Simulation summary

At the r²SCAN+rVV10 level, the etch step CHF3(g) → CF2 (near the surface, with no covalent bond to it) + F (on 1 Hf) + H (on 1 O) (CHF3 breaking its C-F bond) on clean a-HfO2 (1.19 nm² surface cell) (remark: one patch of a glass that a learned potential made) shows a zero-point correction to the activation barrier (from the adsorbed state) of -0.19 eV, a zero-point correction to the transition-state energy (relative to the separated reactants) of -0.17 eV, a zero-point correction to the adsorption energy before reaction of 0.02 eV and a zero-point correction to the reaction energy (from the separated reactants to the product) of -0.08 eV.

At the r²SCAN+rVV10 level, a rearranged model of OH-containing a-InGaZnO4 with HF adsorbed at an areal density of 0.9 nm⁻² (1.16 nm² surface cell) (remark: one patch of a glass that a learned potential made) shows a mean Bader charge before the modification (surface Ga bonded to 1 F of the added atoms) of 1.89 e, a mean Bader charge after the modification (surface Ga bonded to 1 F of the added atoms) of 2.01 e, a mean length of the intact back bonds to O before the modification (surface Ga bonded to 1 F of the added atoms) of 1.870 Å and a mean length of the intact back bonds to O after the modification (surface Ga bonded to 1 F of the added atoms) of 1.933 Å.

At the ωB97X-D3(BJ) level, the ligand redistribution YCl3(g) + AlH3(g) → YHCl2(g) + AlH2Cl(g) shows a reaction entropy at 298 K and 1 bar of 26.7 J/(mol K) and a zero-point contribution to the reaction enthalpy of -1.2 kJ/mol.

According to optB88-vdW//rev-vdW-DF2, the step from cyclo[C(C(C)(CH3))CHCHC(CH2)CHCH]* and O* (initial state) to cyclo[C(C(C)(CH3))CHCHC(CH)CHCH]* and OH* (final state) on the Ru(10-11) facet (remark: the same calculation in rev-vdW-DF2 missed its lab check) has an activation barrier from the separately adsorbed reactants of 1.40 eV.

According to r²SCAN+rVV10, the reaction BH3(g) → BH2* + H* (dissociative adsorption) at the two atoms of one dimer (bare Ge and bare Ge) on 2×1-reconstructed Si(001), otherwise H-terminated (2.36 nm² surface cell) (remark: not checked against measurements) has an adsorption energy before reaction (negative if bound) of -1.66 eV and a reaction energy (from the separated reactants to the product) of -1.82 eV.

At the r²SCAN+rVV10 level, the band of the Hf-N stretch of N bonded to two C and Hf (mixed with the skeletal bend at N bonded to two C and Hf; the lower in wavenumber of 2 such; one mode per cell) at the reacting site before the step O-H* + O-Hf(C5H5)(NMe2)2* → (O)2Hf(C5H5)(NMe2)* + HNMe2 (earlier: HfCp(NMe2)3 binds at O-H and loses NMe2 as HNMe2) on a-SiO2 with 4.1 surface OH sites per nm² (cell area 1.5 nm²) (remark: not checked against measurements; one small patch, and a learned potential made the glass) shows an infrared intensity (per cell, field normal to the surface) of 1.4 km/mol.

According to rev-vdW-DF2//r²SCAN+rVV10, the reaction Ru(tmm)(CO)3 → Ru(tmm)(CO)2* + CO (Ru(tmm)(CO)3 = tricarbonyl(trimethylenemethane)ruthenium) at a full inhibitor layer of methanesulfonic acid (bound by MeSO3H + NH2* → CH3SO3* + NH3; 3.4 per nm²), less one molecule per cell, on NH2/NH-terminated amorphous Si3N4 (4.3 NH2/nm², 4.3 NH/nm²) (1.16 nm² supercell) (remark: not checked against measurements; an unconfirmed saddle; its edge-sharing tetrahedra may be unusually reactive; one patch of a glass that a learned potential made; the slab has a lower form) has a transition-state energy (relative to the separated reactants) of 1.43 eV, an activation barrier (from the adsorbed state) of 2.02 eV and a shift of the transition-state energy by the inhibitor (inhibited less uninhibited surface, each at its best site) of 0.45 eV.

At the RPBE level, an Al-on-Ni antisite defect in B2 nickel monoaluminide (remark: not checked against measurements) shows a relaxation volume of 6.9 Å³, a slope of the formation energy with tensile biaxial strain in the (001) plane of -45 meV/% and a slope of the formation energy with tensile strain under uniaxial stress along [100] of -13 meV/%.

According to r²SCAN+rVV10, a Sn-on-Al substitution in zincblende aluminium antimonide has a Bader charge of the Sn atom (defect charge +1) of 0.41 e.

According to r²SCAN+rVV10, diethyl sulfide adsorbed on clean (110) surface of molybdenum (1.12 nm² supercell) has a molecular adsorption energy (negative if bound) of -2.35 eV.

According to r²SCAN+rVV10, an unsupported 4-cation-layer ZrO2 (111) slab cleaved from the monoclinic P21/c phase (no adsorbates) (remark: not checked against measurements; the k-mesh can miss a band edge) has an ionisation energy (mean of both faces) of 7.11 eV, an electron affinity (mean of both faces) of 2.85 eV and a calculated band gap (counting any surface states) of 4.3 eV.

According to binary-encounter-Bethe (BEB) theory on Hartree-Fock orbitals with an ωB97M-V threshold, gaseous GeMe3Cl (name: chlorotrimethylgermane) (remark: not checked against measurements) has a peak total electron-impact ionization cross section of 15.3 Å² and an electron energy at the peak of the ionization cross section of 70 eV.

According to optB86b-vdW on r²SCAN geometries, vacancy-assisted Ru migration in pentatitanium trisilicide in P63/mcm, hexagonal (substitutional on the Ti site, paired with V_Ti) (remark: not checked against measurements) has a solute-vacancy binding energy (positive if they attract) of 0.13 eV.

According to r²SCAN+rVV10 with HSE06 band edges + a hydrogenic model with r²SCAN's band mass, a Ta-on-W substitution in 2H-tungsten(IV) sulfide (remark: spin-orbit coupling matters here, and is left out; less sure for a partly filled d or f shell; this method missed its lab check) has a transition level above valence band (0/-1) of 0.09 eV and a transition level below conduction band (0/-1) of 1.49 eV.

At the PBEsol ΔSCF on r²SCAN+rVV10 geometries level, an N atom (in C6H18HfN3; bonded to 2 C and Hf; one of 3 alike) of the adsorbed product of the step Si-H* + Hf(NMe2)4 → Si-Hf(NMe2)3* + HNMe2 on 4H-SiC(0001) surface with each topmost Si atom capped by one H atom (at a coverage of 1.02/nm²) (remark: its lab check passed, but had no case like this; the product may have lower forms) shows a core-level N 1s binding energy (from the vacuum level of the adsorbate-free surface, calibrated to one measured line) of 403.43 eV.

At the r²SCAN+rVV10 level, one N2 molecule in hydrogenated amorphous carbon (a-C:H) with 36% H (modelled as C96H54) (at one cell's bottleneck, in a ring of 26 C atoms, centred 1.4 Å from the nearest atom of the undisturbed glass, closest contact N to H 1.69 Å, at the transition state) (remark: the glass is a bond-switching model; for the intact gas, which may also react with the glass) shows a harmonic wavenumber of the guest with the glass held still (highest mode) of 2390 cm-1, a harmonic wavenumber of the guest with the glass held still (2nd highest mode) of 460 cm-1, a harmonic wavenumber of the guest with the glass held still (3rd highest mode) of 380 cm-1, a harmonic wavenumber of the guest with the glass held still (4th highest mode) of 240 cm-1 and a harmonic wavenumber of the guest with the glass held still (5th highest mode) of 200 cm-1.

At the DFT-r2SCAN level, the polar Pca2₁ phase of Hf0.5Zr0.5O2 with 6.25 cat.% La and compensating vacancies on 1.56% of O sites (Hf15Zr15La2O63 SQS (one configuration), (001) film, in-plane strain -2% biaxial, single domain, long axis labelled 1, polarization axis labelled 3 with its sense taken from the fluorite parent) (remark: not checked against measurements; functionals disagree widely) shows a piezoelectric constant e33 of -0.63 C/m².

According to a collision-limit estimate on PBE0-D3(BJ) with Lindemann falloff, the gas-phase reaction CH3N(CH3)CHCHN(CH3)CH3 → 2 CH3N(CH)CH3 (remark: not checked against measurements) has a log10 of an upper bound on the rate constant in s⁻¹ (300 °C, in 100 Pa of N2) of -15.5.

According to HSE06 on r²SCAN+rVV10 geometries, the polar Pca2₁ phase of ZrO2 with 6.25 cat.% Sc and compensating vacancies on 1.56% of O sites (film orientation (111), biaxial strain +1%, one Zr30Sc2O63 SQS, switching path: uniform, via Pbcm, oxygen through the cation planes) (remark: not checked against measurements) has a switching barrier of 168.4 meV per formula unit.

At the rev-vdW-DF2 level, scission of surface-bound Rh(CO)2 into surface-bound Rh(CO) and CO on the Al/Rh termination of RhAl(110) (remark: this method puts whole depositions too far uphill) shows a reaction energy (each species adsorbed separately) of 0.37 eV.

At the r²SCAN+rVV10//rev-vdW-DF2 level, the dissociation of adsorbed N(CH3)2 into adsorbed CH3NCH2 and H on the N/Ti-terminated TiN(100) surface (remark: the same calculation in rev-vdW-DF2 missed its lab check; the saddle has no imaginary mode on a rigid slab; the top lies below the separated reactants or products) shows an activation barrier from the adsorbed reactant of 1.04 eV.

According to scalar-relativistic r²SCAN, the Ag + I system (two neutral atoms in free space) (lowest state found, E(AB) − E(A) − E(B)) (remark: not checked against measurements) has an interaction energy (2.4 Å apart) of -2.577 eV.

At the DFT-r2SCAN level, Sc-Si divacancy in ScSi in Cmcm (remark: not checked against measurements; a lower path may exist; uses lower magnetic states in which it wasn't relaxed) shows a migration volume (along b) of 4.0 Å³, a Vineyard attempt frequency (along b) of 11 THz and a magnitude of the saddle's imaginary frequency (along b) of 3.1 THz.

According to transition-state theory on PBEsol with r²SCAN+rVV10's prefactor, a single Mo adatom on W(110) with Pd in a quarter of its top layer (remark: not checked against measurements; the added element's arrangement is assumed) has a rate per path of hopping in the easiest direction (25 °C) of 1.9e-10 s⁻¹, a rate per path of hopping in the easiest direction (100 °C) of 5.7e-06 s⁻¹, a rate per path of hopping in the easiest direction (250 °C) of 0.71 s⁻¹ and a rate per path of hopping in the easiest direction (400 °C) of 470 s⁻¹.

At the DFT-r2SCAN level, S trapped at a vacancy in Cu in Fm-3m (S next to 12 Cu, including the vacancy's formation, S taken from H2S with release of H2) (remark: not checked against measurements) shows a solution energy (without zero-point energy) of 0.89 eV and a solution energy (with zero-point energy) of 0.77 eV.

According to optB88-vdW//rev-vdW-DF2, SiCl3I adsorbed on Ni-terminated δ-Ni2Si(100) (axes b < a < c) (remark: the same calculation in rev-vdW-DF2 missed its lab check) has an adsorption energy (negative if bound) of -1.35 eV and a formation energy (against HCl(g), SiH4(g), HI(g) and H2(g)) of -4.45 eV.

According to DFT-HSE06, Ge on Si's site next to interstitial Si in diamond cubic Si in Fd-3m (charge +1, spin 1/2, about Cs symmetry, nucleus: Si with 4 Si at 2.35 to 2.46 Å and 1 Ge at 2.43 Å, 2.42 Å from the atom with the most spin) (remark: this charge is never the stable one; the isotropic part lacks core polarization) has an isotropic ²⁹Si hyperfine coupling a of -43.9 MHz and an axial ²⁹Si hyperfine coupling b (A∥ = a + 2b) of -2.57 MHz.

At the r²SCAN+rVV10 level, Hf0.5Zr0.5O2:(Lu,Nb) in the polar Pca2₁ phase, on 12.5% and 12.5% of cation sites respectively (zero stress, one Hf12Zr12Lu4Nb4O64 special quasirandom structure (SQS)) shows an effective coordination number of Nb of 6.3, a mean bond length of Nb of 2.039 Å, an effective coordination number of O of 3.3 and a mean bond length of O of 2.128 Å.

At the DFT-r2SCAN level, a Ga atom (bonded to 5 O; 3.99 Å from the defect) at an O vacancy holding one H (charge -1; as H on metal; the missing O was bonded to 4 In; nearest metals In at 2.0 Å, In at 2.1 Å, In at 2.2 Å, In at 2.8 Å and Ga at 3.3 Å) in a-In-Ga-O (cation ratio In:Ga = 1:2) (remark: not checked against measurements; a learned potential made the glass; metals trap two of the electrons, and in HSE06 such forms are almost never as stable as charge +1; without the cell's charged background, about 0.2 eV higher per unit of positive charge; with the core hole its sign may differ) shows an initial-state Ga 1s binding-energy shift (relative to its element's mean in the defect-free film) of -0.09 eV and an initial-state Ga 1s binding-energy shift (relative to the same atom without the defect) of -0.25 eV.

At the scalar-relativistic r²SCAN level, an isolated pair of neutral Ti and V atoms (lowest electronic state found, classical scattering by the repulsive part of the potential, V striking Ti at rest, by laboratory energy) (remark: not checked against measurements) shows a nuclear stopping cross section (at 206 eV) of 303 eV Å², a nuclear stopping cross section (at 619 eV) of 557 eV Å², a nuclear stopping cross section (at 2064 eV) of 1000 eV Å² and a nuclear stopping cross section (at 6193 eV) of 1450 eV Å².

At the HISS + transition-state theory with r²SCAN prefactors level, interstitial H in amorphous In-Ga-Zn oxide (In:Ga:Zn = 5:1:6) (mean over samples) (remark: a learned potential made the glass; the activation energy is too high, to judge by measurements) shows a log10 of the defect's diffusivity in cm²/s (at 100 °C, Fermi level at the conduction band minimum, with trapping at charge -1) of -16.8, a log10 of the defect's diffusivity in cm²/s (at 200 °C, Fermi level at the conduction band minimum, with trapping at charge -1) of -13.5, a log10 of the defect's diffusivity in cm²/s (at 300 °C, Fermi level at the conduction band minimum, with trapping at charge -1) of -11.4 and a log10 of the defect's diffusivity in cm²/s (at 400 °C, Fermi level at the conduction band minimum, with trapping at charge -1) of -9.9.

According to a collision-limit estimate on PBE0-D3(BJ), the gas-phase reaction BH2(OtBu) → BH2 + OtBu (remark: not checked against measurements) has a log10 of an upper bound on the high-pressure rate constant in s⁻¹ (200 °C) of -43.9, a log10 of an upper bound on the high-pressure rate constant in s⁻¹ (300 °C) of -32.9 and a log10 of an upper bound on the high-pressure rate constant in s⁻¹ (400 °C) of -25.2.